Computed values

MEAM (force field) predicts that CoCu₂ (P2/m) has a bulk modulus K of 165 GPa. PBEsol predicts that NaPb₄B₃N₆ (Im-3m) has a bulk modulus K of 83 GPa. SevenNet-0 (machine-learned potential) predicts that TaTi₂O₆ (P-31m) has a bulk modulus K of 225 GPa. PET-MAD-S 1.6+D3(BJ) (machine-learned potential) predicts that Fr5Br2I3 (C2/m) has a bulk modulus K of 10 GPa. SevenNet-l3i5+D3(BJ) (machine-learned potential) gives Th₃ZrN₄I₄ (I4mm) a bulk modulus K of 35 GPa. PET-OMat-S (machine-learned potential) predicts that Sc₂Ni₃Zn (P6₃/mmc) has a bulk modulus K of 125 GPa. PBEsol gives Ag₄Cu₅ (P3m1) a bulk modulus K of 139 GPa. r2SCAN gives B₃AlNAsP₂ (Pm) a bulk modulus K of 156 GPa. PBEsol gives YGaGe (P3m1) a bulk modulus K of 77 GPa. PET-OMAD-S (machine-learned potential) gives Sc₆Se₂Te₃S (C2) a bulk modulus K of 74 GPa. r2SCAN gives ordered Cs₀.₅K₀.₅O₄Br₀.₅Cl₀.₅ (R3m) a bulk modulus K of 18 GPa. PBEsol gives YZnNiGe₂ (I-4m2) a bulk modulus K of 114 GPa. PET-OMat-S (machine-learned potential) gives Rb₂TeSe₂ (Cmc2₁) a bulk modulus K of 14 GPa. PBEsol gives Sc3Cu7Zn2 (R-3m) a bulk modulus K of 122 GPa. SevenNet-l3i5 (machine-learned potential) gives MgIn₂Ga (I-4m2) a bulk modulus K of 39 GPa. rVV10 gives Hf3Ti2Se8Te2 (Cm) a bulk modulus K of 33 GPa. SevenNet-0 (machine-learned potential) predicts that ordered CdSnP₀.₅Sb₁.₅ (C2) has a bulk modulus K of 38 GPa. PET-OMAD-S (machine-learned potential) gives Sr₂Pd₆Ga (C2/m) a bulk modulus K of 100 GPa. PBEsol gives Ba₂Y₂O₅ (C2/m) a bulk modulus K of 109 GPa. PBEsol gives TiNiAg (I4mm) a bulk modulus K of 157 GPa. PBEsol gives Sc₄CNO₂ (I4/mmm) a bulk modulus K of 196 GPa. Experimentally, Sb (R-3m) has a bulk modulus of 40.4 GPa (piston-cylinder compression). HSE06 gives rhombohedral Sb a bulk modulus K of 39 GPa. r2SCAN gives CaY₂AlO (P4/mmm) a bulk modulus K of 78 GPa. PET-OMAD-S (machine-learned potential) predicts that ZrSbSe (Immm) has a bulk modulus K of 80 GPa. PET-OMat-S (machine-learned potential) predicts that SrBaCaNSb (Pmmm) has a bulk modulus K of 45 GPa. PBEsol predicts that Ta2Nb2Mn (I4/mmm) has a bulk modulus K of 212 GPa. PBEsol predicts that MoCu₄Ni₃ (Pmm2) has a bulk modulus K of 199 GPa. PBEsol gives Sc₂NiAl₄Ge₂ (I4/mmm) a bulk modulus K of 103 GPa. MACE-MPA-0 (machine-learned potential) gives Sc₆ZnAl₅ (Cmmm) a bulk modulus K of 80 GPa. PET-OMat-S+D3(BJ) (machine-learned potential) predicts that Ba₄Li₃AgHf₂S₁₀ (P1) has a bulk modulus K of 45 GPa. PBEsol gives InGa₆P₇ (R3) a bulk modulus K of 82 GPa. MACE-MPA-0 (machine-learned potential) gives TaMnNiRh₅ (Pmmm) a bulk modulus K of 233 GPa.